First-principles data

* MgCoRh2 in Fm-3m: DFT (r2SCAN) calculated density 8.72 g/cm³, energy relative to competing phases 44 meV atom⁻¹, atomization energy per atom 4.54 eV atom⁻¹, N(E<sub>F</sub>) 0.95 per eV per atom
* CuNiLi<sub>4</sub>N<sub>2</sub> in P6/mmm: DFT (r2SCAN) (remark: the magnetic order is undecided) max. atomic moment 0.69 Bohr magnetons, net magnetization 0.14 T, abs(P(E<sub>F</sub>)) 92 %, energetic preference for ferromagnetism over the lowest-lying alternative ordering 3 meV per magnetic atom
* FeWP in Pnma: DFT (PBE) calculated density 12.33 g/cm³, energy relative to competing phases -35 meV atom⁻¹, atomization energy per atom 6.05 eV atom⁻¹, N(E<sub>F</sub>) 0.77 per eV per atom
* MnCoS<sub>2</sub> in Pmc2<sub>1</sub>: r2SCAN+rVV10 average volume per atom 19.3 Å3/atom